Calculated properties

compound & space group & functional & net moment [μB per atom] \\
\hline
PdP2 & C2/c & HSE06 & 0.00 \\